{"compound": "TiSnS2Se2", "space_group": "No. 12", "method": "r2SCAN+D3(BJ)", "a-axis lattice constant [angstrom]": 13.68, "length of lattice vector b [angstrom]": 3.603, "cell length c [angstrom]": 6.402, "density [g/cc]": 4.646, "nearest-neighbor distance averaged over all atoms [angstrom]": 2.534, "average distance between Ti and its 6 nearest neighbours [angstrom]": 2.508}
{"compound": "Fe6CoPt", "space_group": "No. 139", "system": "point defect Au_Pt, substitution level 1/4", "method": "DFT (PBEsol)", "a-axis lattice constant [angstrom]": 5.761, "cell length c [angstrom]": 5.741, "mean distance between the dopant and its 8 nearest neighbours [angstrom]": 2.510, "change in average atomic volume [%]": 0.466}
{"compound": "Cs4KLiFe2F12", "space_group": "R-3m", "system": "Pb substituting for Fe, 1 in 4", "method": "r2SCAN meta-GGA", "a-axis lattice constant [angstrom]": 6.394, "cell length c [angstrom]": 31.50, "mean distance between the dopant and its 6 nearest neighbours [angstrom]": 2.228, "change in average atomic volume [%]": 3.909}
{"compound": "TiN", "space_group": "No. 221", "method": "r2SCAN meta-GGA", "a-axis lattice constant [angstrom]": 4.116, "density [g/cc]": 4.421, "nearest-neighbor distance averaged over all atoms [angstrom]": 2.058, "average distance between Ti and its 4 nearest neighbours [angstrom]": 2.058, "observed": "TiN (cubic (fcc), Fm-3m): density = 5.4 g/cm³"}
{"compound": "orthorhombic WP2", "system": "point defect Mg_W, substitution level 1/12", "method": "r2SCAN meta-GGA", "a-axis lattice constant [angstrom]": 3.200, "length of lattice vector b [angstrom]": 11.23, "cell length c [angstrom]": 4.998, "mean distance between the dopant and its 7 nearest neighbours [angstrom]": 2.587, "change in average atomic volume [%]": 1.233}
{"compound": "Pt3In4", "space_group": "No. 166", "system": "point defect Cd_In (7-fold site), substitution level 1/16", "method": "r2SCAN meta-GGA", "a-axis lattice constant [angstrom]": 4.194, "cell length c [angstrom]": 28.99, "mean distance between the dopant and its 7 nearest neighbours [angstrom]": 2.859, "change in average atomic volume [%]": -0.122}
{"compound": "Mn3Co", "space_group": "No. 194", "system": "point defect Mo_Mn, substitution level 1/18", "method": "r2SCAN meta-GGA", "a-axis lattice constant [angstrom]": 4.948, "cell length c [angstrom]": 3.948, "mean distance between the dopant and its 12 nearest neighbours [angstrom]": 2.511, "change in average atomic volume [%]": 2.349}
{"compound": "Sc3Pd12Sn", "space_group": "P4/mmm", "method": "r2SCAN meta-GGA", "a-axis lattice constant [angstrom]": 3.988, "cell length c [angstrom]": 15.87}
{"compound": "MnPd6Al", "space_group": "No. 123", "method": "r2SCAN meta-GGA", "a-axis lattice constant [angstrom]": 3.897, "cell length c [angstrom]": 7.722}
{"compound": "hcp Fe", "space_group": "P63/mmc", "system": "Zn substituting for Fe, 1 in 36", "method": "DFT (PBEsol)", "remark": "doubtful", "a-axis lattice constant [angstrom]": 2.436, "cell length c [angstrom]": 3.880, "mean distance between the dopant and its 12 nearest neighbours [angstrom]": 2.466}
{"compound": "Mg2Si", "space_group": "No. 129", "method": "r2SCAN meta-GGA", "a-axis lattice constant [angstrom]": 4.157, "cell length c [angstrom]": 6.877, "density [g/cc]": 2.143, "nearest-neighbor distance averaged over all atoms [angstrom]": 2.684, "minimum nearest-neighbour distance [angstrom]": 2.667, "observed": "Mg2Si (cubic, Fm-3m): density = 1.94 g/cm³ (298 K)"}
{"compound": "Zr7SnNb2C4N6", "space_group": "No. 8", "system": "distant dopant pair", "method": "DFT (PBEsol)", "a-axis lattice constant [angstrom]": 11.21, "length of lattice vector b [angstrom]": 6.476, "cell length c [angstrom]": 13.73, "shortest Sn–Sn distance [angstrom]": 5.388}
{"compound": "Hf2Ti6C5", "space_group": "No. 8", "method": "r2SCAN meta-GGA", "a-axis lattice constant [angstrom]": 10.78, "length of lattice vector b [angstrom]": 6.206, "cell length c [angstrom]": 6.174}
{"compound": "FeAl6", "space_group": "Cmcm", "system": "As substituting for Al (site 3 of 3), 1 in 24", "method": "r2SCAN meta-GGA", "a-axis lattice constant [angstrom]": 7.407, "length of lattice vector b [angstrom]": 6.376, "cell length c [angstrom]": 8.747, "mean distance between the dopant and its 11 nearest neighbours [angstrom]": 2.817, "change in average atomic volume [%]": 0.597}
{"compound": "HgP2", "space_group": "P43212", "method": "DFT (PBEsol)", "a-axis lattice constant [angstrom]": 5.252, "cell length c [angstrom]": 19.61, "density [g/cc]": 6.449, "nearest-neighbor distance averaged over all atoms [angstrom]": 2.280, "minimum nearest-neighbour distance [angstrom]": 2.176}
{"compound": "PtIn2", "space_group": "No. 225", "system": "point defect Ru_In, substitution level 1/16", "method": "r2SCAN meta-GGA", "a-axis lattice constant [angstrom]": 6.373, "mean distance between the dopant and its 4 nearest neighbours [angstrom]": 2.688, "change in average atomic volume [%]": -1.745}
{"compound": "In3GaAl2Sb6", "space_group": "No. 3", "system": "point defect Si_Al, substitution level 1/4", "method": "r2SCAN meta-GGA", "a-axis lattice constant [angstrom]": 6.372, "length of lattice vector b [angstrom]": 6.406, "cell length c [angstrom]": 10.01, "mean distance between the dopant and its 4 nearest neighbours [angstrom]": 2.666, "change in average atomic volume [%]": 0.640}
{"compound": "UNiAs2", "space_group": "No. 129", "method": "DFT (PBEsol)", "a-axis lattice constant [angstrom]": 3.900, "cell length c [angstrom]": 8.984}
{"compound": "La2Pt3HfGe4", "space_group": "No. 21", "system": "point defect As_Ge (site 1 of 3), substitution level 1/12", "method": "r2SCAN meta-GGA", "a-axis lattice constant [angstrom]": 6.125, "length of lattice vector b [angstrom]": 6.128, "cell length c [angstrom]": 10.80, "mean distance between the dopant and its 4 nearest neighbours [angstrom]": 2.515, "change in average atomic volume [%]": 0.169}
{"compound": "chalcopyrite ZnSnAs2", "space_group": "I-42d", "system": "Fe substituting for Zn, 1 in 8", "method": "r2SCAN meta-GGA", "a-axis lattice constant [angstrom]": 5.877, "cell length c [angstrom]": 11.71, "mean distance between the dopant and its 4 nearest neighbours [angstrom]": 2.434, "change in average atomic volume [%]": -0.102}
{"compound": "Pd3Te4", "space_group": "No. 12", "system": "point defect I_Te (4-fold site), substitution level 1/16", "method": "r2SCAN meta-GGA", "a-axis lattice constant [angstrom]": 13.32, "length of lattice vector b [angstrom]": 4.164, "cell length c [angstrom]": 7.042, "mean distance between the dopant and its 4 nearest neighbours [angstrom]": 2.897, "change in average atomic volume [%]": 0.959}
{"compound": "ordered In0.625Ga0.375Se", "space_group": "No. 156", "system": "point defect Zn_In (site 5 of 5), substitution level 1/15", "method": "r2SCAN+D3(BJ)", "a-axis lattice constant [angstrom]": 3.922, "cell length c [angstrom]": 32.66, "mean distance between the dopant and its 4 nearest neighbours [angstrom]": 2.482, "change in average atomic volume [%]": -1.488}
{"compound": "CuAu-ordered CuInS2", "space_group": "No. 115", "system": "point defect Mn_Cu, substitution level 1/8", "method": "r2SCAN meta-GGA", "a-axis lattice constant [angstrom]": 3.972, "cell length c [angstrom]": 5.504, "mean distance between the dopant and its 4 nearest neighbours [angstrom]": 2.419, "change in average atomic volume [%]": 2.308}
{"compound": "UFe2B6", "space_group": "No. 71", "system": "point defect Se_B (3-fold site), substitution level 1/18", "method": "DFT (PBEsol)", "a-axis lattice constant [angstrom]": 3.130, "length of lattice vector b [angstrom]": 6.152, "cell length c [angstrom]": 8.329, "mean distance between the dopant and its 3 nearest neighbours [angstrom]": 2.055, "change in average atomic volume [%]": 5.406}